DFT results

Formula; Space group; System; Method; Remark; Highest zone-center phonon frequency [cm⁻¹]
AgMgO6Se2; C2/m; [100] axis strained uniaxially by +2.4%; r²SCAN; without LO-TO splitting; 921
arsenopyrite-type RuSSb; -; -; r²SCAN; without LO-TO splitting; 409